| Crystal | Symmetry | System | Theory | Remark | Result |
|---|---|---|---|---|---|
| Hf₂S₂Se₄Zr | C2/m, no. 12 | - | BEEF-vdW | doubtful: it includes the strain energy of another functional's geometry | formation energy from the elements -1.43 eV/atom |
| N₄ScZr₃ | Cmmm, no. 65 | - | PET-OMat-S (machine-learned potential) | without LO-TO splitting | highest phonon wavenumber at q = 0 (without LO–TO splitting) 517 cm^-1 |
| CaIrSn | P4/nmm, no. 129 | pressurized to 3 GPa | DFT (r2SCAN) | - | lowest optical phonon frequency at Γ (imaginary shown as negative) 90.87 cm^-1 |
| GeBiSe3 | P-31m | - | PET-OMat-S+D3(BJ) (machine-learned potential) | - | VRH shear modulus G 11.13 GPa; Young's modulus (Voigt–Reuss–Hill average) 28.88 GPa; c11 62.45 GPa; c12 24.39 GPa; c13 11.73 GPa; c33 23.67 GPa |